First-principles data

Formula  Case  Theory  Remark  Log10 of an upper bound on the high-pressure rate constant in s⁻¹ (200 °C)  Log10 of an upper bound on the high-pressure rate constant in s⁻¹ (300 °C)  Log10 of an upper bound on the high-pressure rate constant in s⁻¹ (400 °C)
gas-phase reaction TaF2 → TaF + F  -  a collision-limit estimate on r²SCAN-D4//PBE0-D3(BJ)  not checked against measurements; a ground state's spin is unsure; spin-orbit coupling is treated only roughly; the program warned about an electronic state  -60.4  -47.1  -37.7
gas-phase reaction Zr(NMe2)3(OAc) → Zr(NMe2)3 + OAc  -  a collision-limit estimate on ωB97M-V//PBE0-D3(BJ)  not checked against measurements; the functionals disagree widely  -41.9  -31.1  -23.6
gas-phase reaction Ti(NMe2)3(dmp) → Ti(NMe2)3 + dmp  dmp: 3-dimethylaminopropyl  a collision-limit estimate on PBE0-D3(BJ)  not checked against measurements  -6.6  -1.7  1.8
gas-phase reaction SiCl2(NHMe2) → SiCl2 + HNMe2  -  a collision-limit estimate on ωB97M(2)//PBE0-D3(BJ)  not checked against measurements  5.6  7.9  9.4
gas-phase reaction [Ta(OH)5]2 → 2 Ta(OH)5  -  a collision-limit estimate on PBE0-D3(BJ)  not checked against measurements  6.7  9.3  11.1
gas-phase reaction LaCl2(SMe) → LaCl2 + SMe  -  a collision-limit estimate on PBE0-D3(BJ)  not checked against measurements  -21.9  -14.9  -10.0
the gas-phase reaction BMe2(OiPr) → BMe2 + OiPr  -  a collision-limit estimate on ωB97M(2)//PBE0-D3(BJ)  not checked against measurements  -44.3  -33.0  -25.2
gas-phase reaction BiCl2(OtBu) → BiCl2 + OtBu  -  a collision-limit estimate on PBE0-D3(BJ)  not checked against measurements  -7.3  -2.7  0.6